First-principles data

## amorphous phosphosilicate with a 1:8 phosphorus-to-silicon atom ratio (represented by Si32P4O74), reaction Si-O + H2S → Si-SH + H-O of one molecule with one Si-O bond, single typical site: bond length 1.61 Å, Si under attack with 4 O neighbors, departing O with 2 Si neighbors and a bond angle of 158°
r²SCAN+rVV10 results
remark: barely checked against measurements; the glass is a bond-switching model; probably about 0.2 eV too low, to judge by coupled cluster on molecules
ΔE‡ (relative to the separated gas molecule and glass): 2.33 eV
barrier height from the molecule's lowest-energy configuration adjacent to the bond: 2.56 eV

## glassy La2Si2O7, reaction La-O + H2S → La-SH + H-O of one molecule with one La-O bond, one site picked for a low TS, d(La–O) = 2.41 Å, CN(attacked La) = 7 O, CN(leaving O) = 1 Si + 2 La, angles to the bond at O = 97°, 121°
rev-vdW-DF2 on r²SCAN+rVV10 geometries results
remark: barely checked against measurements; a learned potential made the glass; other bonds change too; probably about 0.2 eV too low, to judge by coupled cluster on molecules; the search is unsure in glasses with a metal; the attacked bond doesn't fully break
ΔE‡ (relative to the separated gas molecule and glass): -0.35 eV

## methyl-terminated OSG (SiCOH) with Me/Si = 1.0 (Si22C22O33H66 cell), reaction Si-CH3 + CH3OH → Si-OCH3 + CH4 of one molecule with one Si-CH3 bond, minimum encountered when sampling such bonds
rev-vdW-DF2 on r²SCAN+rVV10 geometries results
remark: barely checked against measurements; the glass is a bond-switching model; probably about 0.2 eV too low, to judge by coupled cluster on molecules
ΔE‡ (relative to the separated gas molecule and glass): 1.47 eV

## glassy GeSe, reaction Ge-Ge + NH3 → Ge-NH2 + H-Ge of one molecule with one Ge-Ge bond, at one 2.5 Å bond picked for a low transition state, with the attacked Ge bonded to 4 Ge, and the leaving Ge to 3 Se and 1 Ge at angles of 92°, 93° and 148° to the bond
PBE0-D3(BJ) on r²SCAN+rVV10 geometries results
remark: barely checked against measurements; a learned potential made the glass; probably about 0.2 eV too low, to judge by coupled cluster on molecules; a higher saddle may lie on the way
ΔE‡ (relative to the separated gas molecule and glass): 1.42 eV
barrier height from the molecule's lowest-energy configuration adjacent to the bond: 0.91 eV